Computed values

Task: estimate the RPBE result for orthorhombic NTi2Zr(100) (space group Cmmm).
Answer: Ead of H using RPBE -1.05 eV, OH adsorption energy (RPBE) -2.085 eV and ΔE_H* − ΔE_OH* from RPBE 1.04 eV

Q: What does DFT (r2SCAN) give for tetragonal Hf3Si4Zr2(100) (space group P41212)?
A: The surface energy γ is 2.11 J m-2.

Q: What does DFT (r2SCAN) give for the H interstitial in trigonal HfN2Zn (space group P3m1) (remark: may include the filling of a band)?
A: The E_bind (single H interstitial) is -1.72 eV.

Task: estimate the the study of a defect (r2SCAN, against HSE06's band edges) result for the Cu interstitial in tetragonal BrCeN (space group P4/nmm).
Answer: ΔHf of the defect at EF = E_VBM + Eg/2 in its most favorable growth limit 0.67 eV and formation energy of the interstitial with the Fermi level at midgap, referenced to the pure element 0.67 eV

Q: What does r2SCAN+rVV10 give for interstitial Ag in Ga2BiP (space group I-42d) (remark: sensitive to the k-mesh, may include the filling of a band)?
A: The E_bind (single Ag interstitial) is -2.11 eV.

Task: estimate the DFT (r2SCAN) result for rhombohedral Li3LuO3(0001) (space group R-3).
Answer: E_vac − E_VBM (semilocal DFT) 3.97 eV and semilocal EA -1.12 eV

Q: What does r2SCAN, against HSE06's band edges give for the Ca vacancy in tetragonal Ca2Ge7O16 (space group P-4b2)?
A: The donor ionisation energy (EC − ED) is 4.13 eV and the energy separation between the deepest defect level and the nearest band edge is 2.01 eV.

Q: What does DFT (r2SCAN) give for a neutral Cu vacancy in AgCuCdSiS4 (space group I-4) (Cu-rich)?
A: The defect formation enthalpy ΔHf is 0.66 eV.